{"formula": "KTl₃UO₅", "sg": "No. 8", "case": "nitrogen atom occupying an oxygen lattice site", "xc": "the study of a defect in DD-RSH-CAM (on r2SCAN's structures)", "depth of the defect donor level below the conduction band edge (DD-RSH-CAM functional) [eV]": 2.25, "DD-RSH-CAM acceptor ionisation energy of the defect, measured from the valence band edge [eV]": 1.46, "DD-RSH-CAM depth of the defect's deepest level from the nearer band edge [eV]": 1.46}